Simulation summary

Q: What does HSE06 give for the (110) facet of Zn₂OSe (space group No. 122) (3.6 Å thick film)?
A: The ionization potential is 6.93 eV.